DFT results

compound	system	method	remark	passivation reaction energy (negative if exothermic) exchanging atoms with graphite and H2 molecules (Fermi level at mid-gap of 4H-SiC) [eV]	ΔE_pass for CH4 → 1/2 H2 passivation (exothermic < 0), E_F at midgap of 4H-SiC [eV]
Si3≡C• + CH3 near the polar-face SiO2/4H-SiC interface	0.9 Å into the 4H-SiC from its (000-1) carbon-face interface with SiO2 (interface 2)	HISS	one site in one model; the site was built around H, so may be tight; a lower structure may be missing; its depth differs with its charge; not checked against measurements	-1.38	0.07